Simulation summary

compound  space group  case  experiment  functional  remark  result
Cu7Ge  Fm-3m  -  -  r²SCAN+SOC  doubtful: the k-mesh, or the interpolation on it, may be too coarse  N(E) within ~0.2 eV of E_F 0.255 states/eV per atom
InSc2Mg  P4/mmm  -  -  SG4  -  formation energy -0.33 eV per atom
NaRb4H5  R-3m  -  -  optB88-vdW  -  cell volume per atom 23.7 Å³/atom
RuPt2Zn  P4/mmm  -  -  HSE12s  -  cell volume per atom 14.2 Å³/atom
Sn2CaN2  R-3m  -  -  vdW-DF2  -  cell volume per atom 20.7 Å³/atom
Pb3SnSeTe3  P4/mmm  +2% biaxial strain in the (001) plane  -  r²SCAN  -  elastic strain energy 9.761 meV per atom; average of the two in-plane principal stresses (tension taken as positive) 2.241 GPa
Sn2InAgBa  Imm2  -  -  r²SCAN+SOC  -  N(E) within ~0.2 eV of E_F 0.305 states/eV per atom
Co2B  I4/mcm  under an applied pressure of 8 GPa  Co2B (I4/mcm) at ambient pressure: band gap 0 eV (a metal, no gap)  HSE  -  calculated energy band gap 0.00 eV
Cu2Mg2Ca3As4  P-3m1  -  -  r²SCAN  -  cell volume per atom 21.3 Å³/atom
NaAlSe2  R-3m  -  -  GGA-PBEsol  without LO-TO splitting  ω_max(Γ) 375 cm^-1
Al3Sc2Au2Zn  P-4m2  -  -  SevenNet-l3i5 (machine-learned potential)  -  K_0 99 GPa
Ti2LiSb3  P-4m2  -  -  PET-OMAD-S (machine-learned potential)  without LO-TO splitting  ω_max(Γ) 410 cm^-1
Au2CuAsSe4  I-42m  -  -  MACE-MPA-0 (machine-learned potential)  -  cell volume per atom 25.1 Å³/atom
CdMgSe2  P-4m2  -  -  vdW-DF-cx  -  cell volume per atom 27.4 Å³/atom
Ni2Mg2Ca  I4/mmm  -  -  GGA-PBEsol  -  cell volume per atom 18.6 Å³/atom
TaScO4  C2/c  keeping the YTaO4 lattice  -  GGA-PBEsol  -  frequency of the lowest Γ-point optical mode (negative values denote imaginary frequencies) 69.83 cm^-1; average electronic part of the relative permittivity 5.362; polarization-averaged long-wavelength refractive index 2.316
AlIn2PAs2  Cm  -  -  r²SCAN  -  frequency of the lowest Γ-point optical mode (negative values denote imaginary frequencies) 63.48 cm^-1
SnV2  I4/mmm  under an applied pressure of 9 GPa  -  MACE-MPA-0 (machine-learned potential)  without LO-TO splitting  ω_max(Γ) 265 cm^-1
AlBSb2  Pmn21  -  -  HSE  -  calculated E_g (direct) 0.467 eV
InAl7Cu2Ag2  Fmm2  -  -  GGA-PBEsol  -  K_0 93 GPa
Ti3HfC4  Cmmm  -  -  GFN1-xTB (tight binding)  without LO-TO splitting  ω_max(Γ) 662 cm^-1
MoSe3  P6322  -  -  r²SCAN  doubtful: the cell's symmetry or starting geometry may have kept it from a lower structure  N(E) within ~0.2 eV of E_F 0.650 states/eV per atom
Hf3GeO8  Pmmm  -  -  GGA-PBEsol  -  cell volume per atom 11.8 Å³/atom
NaRbH2Cl4  I422  -  -  mTASK  doubtful  harmonic mean of the directional hole effective masses 1.757 m_e
NiHfGe2  P4/nmm  -  -  PET-OMat-S (machine-learned potential)  without LO-TO splitting  ω_max(Γ) 255 cm^-1
Hf2TaSe3Te3  P3m1  -1.5% biaxial strain in the (0001) plane  -  r²SCAN  -  calculated energy band gap 0.00 eV
Lu2SrO4  Fd-3m  -  -  r²SCAN  -  lattice parameter a 9.608 Å; theoretical density 7.512 g cm⁻³; mean nearest-neighbour (NN) spacing 2.263 Å
VTaSi2SbP  P4mm  -  -  HSE  -  cell volume per atom 15.5 Å³/atom
Pd2SrBaAs2  P-3m1  -  -  GGA-PBEsol  -  calculated energy band gap 0.00 eV
Mg2SrAs2O8  R-3  -  -  GGA-PBEsol  -  average electronic part of the relative permittivity 3.279; polarization-averaged long-wavelength refractive index 1.811; Δn (n_e − n_o) -0.021
ZnCuIr2  P4mm  under uniaxial strain of -1.5% in the [100] direction  -  MACE-MPA-0 (machine-learned potential)  -  cell volume per atom 13.6 Å³/atom
Ba2PtSi  R3m  -  -  r²SCAN  -  lattice parameter a 4.364 Å; lattice parameter c 27.13 Å; theoretical density 5.543 g cm⁻³; mean nearest-neighbour (NN) spacing 2.921 Å